{"compound": "In₄GaAl₃P₈", "space_group": "Cm", "system": "Tl replacing Al (site 2 of 2), 1 in 6", "method": "DFT (PBEsol)", "substitution energy [eV]": 1.67}
{"compound": "WNi₂Si₃", "space_group": "Pmc2₁", "method": "hybrid DFT (HSE06)", "density of states within about 0.4 eV of the Fermi level [states/eV per atom]": 0.159}